Hg4SSe2Te (#12), with the lattice vectors of Sn4SSe2Te
functional: HSE06 hybrid DFT
density of states N(E) averaged over approximately E_F ± 0.2 eV: 0.161 states/eV per atom

AuBa2O2F (#166), with the lattice vectors of Ba2AgO2F
functional: GGA-PBEsol
calculated bandgap: 2.4 eV

Al4S4TeSe (Cm), -1.5% biaxial strain in the (100) plane
functional: r2SCAN+D3(BJ)
lattice parameter a: 20.90 angstrom
cell parameter along the b axis: 3.560 angstrom
cell parameter along the c axis: 5.977 angstrom
mass per unit volume: 3.313 g/cc
average nearest-neighbor distance ⟨d_NN⟩: 2.302 angstrom
shortest S nearest-neighbour distance: 2.203 angstrom

magnesium cadmium mercury sulfide MgCdHg2S4 (#156)
functional: GGA-PBEsol
electron band mass: 0.06 m₀

HgCu2Br2I2 (#1)
functional: HSE06 hybrid DFT
lowest ω_opt(Γ) (< 0 if imaginary): 33.19 cm^-1

strontium nickel silicide SrNi2Si2 (#139), ε_biax = -3.6% in the (001) plane
functional: MS0
atomic volume: 16 Å3/atom

MgTaCu2 (Fm-3m)
functional: PET-OMAD-S (machine-learned potential)
polycrystalline longitudinal elastic wave velocity v_l: 4.702 km s⁻¹
polycrystalline transverse sound velocity: 2.457 km s⁻¹
Debye characteristic temperature from elastic data: 336.2 K

BiAgSTe (#160)
functional: LMBJ
remark: doubtful
electron band mass: 0.22 m₀

intermetallic Y2HfTi3Ir4 (#21), uniaxially strained by +1.6% along [100]
functional: PET-OMAD-S (machine-learned potential)
lowest ω_opt(Γ) (< 0 if imaginary): 57.92 cm^-1

lithium vanadium nitride LiVN2 (#122)
functional: DSH
calculated bandgap: 2.5 eV

chromium disilicide (CrSi2) (#70), ε_biax = +2% in the (001) plane
functional: r2SCAN meta-GGA
strain energy: 9.535 meV/atom
mean biaxial stress (tension positive): 6.304 GPa

La2Mg2Sb2N (#139)
functional: HSE06 hybrid DFT
remark: without LO-TO splitting
highest Γ-point phonon frequency: 418 cm^-1

HgZn3S3Se (P3m1)
functional: r2SCAN meta-GGA
mass per unit volume: 5.432 g/cc
average nearest-neighbor distance ⟨d_NN⟩: 2.377 angstrom
lattice parameter a: 3.937 angstrom
cell parameter along the c axis: 13.02 angstrom
Hg-site bond length averaged over the 4 nearest neighbours: 2.526 angstrom

Ni2AuZn (Cmmm)
functional: r2SCAN meta-GGA
lowest ω_opt(Γ) (< 0 if imaginary): 58.70 cm^-1

lead mercury sulfide Pb2HgS3 (#12)
functional: r2SCAN meta-GGA
electron band mass: 0.20 m₀

Mg2Cl3Br (#25)
functional: PET-OMat-S+D3(BJ) (machine-learned potential)
atomic volume: 27 Å3/atom